DFT results

## BePdF6 in R-3, no. 148
LDA results
remark: doubtful
conduction-band effective mass: 3.61 m_0